CuNiSbS3 in P212121 was studied in optB86b-vdW, where its calculated lowest direct bandgap equals 0.339 eV. Within DFT (r2SCAN), the (100) surface of Cd2HgTe3 in Cmc21 (13.8 Å film) is found to have a calculated lowest direct bandgap of 1.331 eV. Within hybrid DFT (HSE06), the (110) face of Ga2ScN3 in Cmc21 (9.7 Å film) is found to have a calculated lowest direct bandgap of 3.333 eV. Within DFT (PBEsol), the (101) surface of BaSr2Sc2O6 in I4/mmm (12.0 Å film) is found to have a calculated lowest direct bandgap of 2.608 eV.